GLLB-SC predicts that tetragonal SnSi5Ge6 (P-4m2) has a directional harmonic mean hole mass ⟨1/m_h*⟩⁻¹ of 0.126 m₀.
WC predicts that rhombohedral ordered InGa0.5Al0.5O3 (R3) has a directional harmonic mean hole mass ⟨1/m_h*⟩⁻¹ of 1.956 m₀.
GGA-PBE gives cubic lead titanium oxide PbTiO3 (Pm-3m) (cell parameters taken from PbSnO3) (remark: doubtful) a directional harmonic mean hole mass ⟨1/m_h*⟩⁻¹ of 1.733 m₀.
GGA-PBE predicts that trigonal HgMg5Se2Te4 (P3m1) has a directional harmonic mean hole mass ⟨1/m_h*⟩⁻¹ of 0.246 m₀, a Voigt–Reuss–Hill shear modulus of 13.05 GPa, an E_Hill of 35.00 GPa, an elastic tensor component C11 of 55.72 GPa and an elastic tensor component C12 of 30.10 GPa.
RPBE gives tetragonal GeTiO4 (P-421m) a directional harmonic mean hole mass ⟨1/m_h*⟩⁻¹ of 1.708 m₀.
DFT-LDA gives rhombohedral ordered Cd0.2Hg0.2Zn0.6S (R3m) a directional harmonic mean hole mass ⟨1/m_h*⟩⁻¹ of 0.348 m₀.
optB88-vdW predicts that monoclinic ordered MoSe1.25Te0.75 (Cm) has a directional harmonic mean hole mass ⟨1/m_h*⟩⁻¹ of 1.168 m₀.
rSCAN gives tetragonal ordered Ba0.5Sr0.5TiO3 (P4/mmm) (remark: doubtful) a directional harmonic mean hole mass ⟨1/m_h*⟩⁻¹ of 1.186 m₀.
MS2 gives monoclinic LuCsC2O6 (C2/c) (remark: doubtful) a directional harmonic mean hole mass ⟨1/m_h*⟩⁻¹ of 2.709 m₀.
GGA-PBE gives HfZrGeSiO8 (I-4) (remark: doubtful) a directional harmonic mean hole mass ⟨1/m_h*⟩⁻¹ of 1.552 m₀.
GGA-PBE gives Na2Bi2S3Se (Imm2) a directional harmonic mean hole mass ⟨1/m_h*⟩⁻¹ of 0.158 m₀.
GGA-PBEsol predicts that tetragonal ordered W0.5Mo0.5O3 (P4cc) (remark: doubtful) has a directional harmonic mean hole mass ⟨1/m_h*⟩⁻¹ of 1.815 m₀.
GGA-PBE predicts that tetragonal ordered Mg0.25Hg0.25Zn0.5Te (P-4m2) has a directional harmonic mean hole mass ⟨1/m_h*⟩⁻¹ of 0.166 m₀, a Voigt–Reuss–Hill shear modulus of 16.54 GPa, an E_Hill of 43.38 GPa, an elastic tensor component C11 of 64.55 GPa and an elastic tensor component C12 of 18.59 GPa.
GGA-PBE gives monoclinic ordered Hf0.5Ti0.5O2 (P21/m) (under biaxial strain of +1.2% in the (010) plane) (remark: doubtful) a directional harmonic mean hole mass ⟨1/m_h*⟩⁻¹ of 1.874 m₀.
GFN1-xTB (tight binding) gives monoclinic HfSi5N8 (Pm) a directional harmonic mean hole mass ⟨1/m_h*⟩⁻¹ of 2.362 m₀, a Voigt–Reuss–Hill shear modulus of 54.59 GPa, an E_Hill of 147.3 GPa, a Voigt-Reuss-Hill Poisson ratio ν_VRH of 0.349 and a v_L (polycrystal) of 7.449 km/s.
GGA-PBEsol gives monoclinic gallium aluminum phosphide GaAl5P6 (Cm) a directional harmonic mean hole mass ⟨1/m_h*⟩⁻¹ of 0.316 m₀.
DFT-LDA gives trigonal indium aluminum arsenide InAl5As6 (P3m1) a directional harmonic mean hole mass ⟨1/m_h*⟩⁻¹ of 0.225 m₀.
GGA-PBE predicts that monoclinic barium sulfide BaS2 (C2/c) ([100]–[010] shear strain: +2.25%) (remark: doubtful) has a directional harmonic mean hole mass ⟨1/m_h*⟩⁻¹ of 1.526 m₀.
GGA-PBEsol gives YSc3AlInN6 (Pmm2) (-1.6% uniaxial strain along [100]) a directional harmonic mean hole mass ⟨1/m_h*⟩⁻¹ of 0.577 m₀, an E_strain of 3.605 meV/atom and a longitudinal stress in uniaxial tension (+) or compression (−) of -6.115 GPa.
DFT-LDA predicts that orthorhombic strontium lutetium niobium oxide Sr2LuNbO6 (Amm2) (remark: doubtful) has a directional harmonic mean hole mass ⟨1/m_h*⟩⁻¹ of 0.778 m₀.
GGA-PBEsol predicts that cubic perovskite ZrSrO3 (external pressure of 7.5 GPa) (remark: doubtful) has a directional harmonic mean hole mass ⟨1/m_h*⟩⁻¹ of 1.176 m₀.
r²SCAN gives beta-Sn3N4 (P63/m) (remark: doubtful) a directional harmonic mean hole mass ⟨1/m_h*⟩⁻¹ of 2.409 m₀.
r²SCAN predicts that defect chalcopyrite ZnGa2Se4 (I-4) (+2% biaxial strain in the (001) plane) has a directional harmonic mean hole mass ⟨1/m_h*⟩⁻¹ of 0.395 m₀, an E_strain of 3.289 meV/atom and a mean in-plane stress σ_∥ (positive = tensile) of 1.167 GPa.
Experimentally, unstrained SiC (4H, P63mc) has a hole mass of 1 m_e (300 K). DFT-LDA predicts that 4H-SiC (P63mc) (under biaxial strain of +2% in the (0001) plane) has a directional harmonic mean hole mass ⟨1/m_h*⟩⁻¹ of 0.536 m₀, an E_strain of 15.09 meV/atom and a mean in-plane stress σ_∥ (positive = tensile) of 11.52 GPa.
GFN1-xTB (tight binding) predicts that hexagonal ordered W0.75Mo0.25Se2 (P-6m2) (under biaxial strain of -1% in the (0001) plane) has a directional harmonic mean hole mass ⟨1/m_h*⟩⁻¹ of 0.870 m₀, an E_strain of 2.279 meV/atom and a mean in-plane stress σ_∥ (positive = tensile) of -1.958 GPa.
GGA-PBEsol gives monoclinic ordered Ge0.25Si0.75O2 (C2/m) (under biaxial strain of +2.4% in the (001) plane) a directional harmonic mean hole mass ⟨1/m_h*⟩⁻¹ of 1.329 m₀ and a mean in-plane stress σ_∥ (positive = tensile) of 12.20 GPa.
GGA-PBEsol gives SnPbZrTiO6 (Imm2) a directional harmonic mean hole mass ⟨1/m_h*⟩⁻¹ of 0.547 m₀.
vdW-DF-C09 predicts that orthorhombic ordered Sn0.75Ge0.25O2 (Immm) (under biaxial strain of +1.5% in the (100) plane) has a directional harmonic mean hole mass ⟨1/m_h*⟩⁻¹ of 1.427 m₀.
r²SCAN gives rhombohedral lanthanum lutetium aluminum oxide LaLuAl2O6 (R32) (under biaxial strain of -1.2% in the (0001) plane) (remark: doubtful) a directional harmonic mean hole mass ⟨1/m_h*⟩⁻¹ of 1.727 m₀.
PW91 predicts that an ultrathin sheet of gold iodide AuI has a directional harmonic mean hole mass ⟨1/m_h*⟩⁻¹ of 0.419 m₀ and an average in-plane Young's modulus Y_2D of 5.63 N/m.
r²SCAN+D3(BJ) predicts that GaB3N3As (Pmm2) (remark: doubtful) has a directional harmonic mean hole mass ⟨1/m_h*⟩⁻¹ of 0.378 m₀.
GGA-PBEsol predicts that sinoite (Si2N2O) (uniaxial strain ε = -1.2% along [100]) has a directional harmonic mean hole mass ⟨1/m_h*⟩⁻¹ of 2.284 m₀.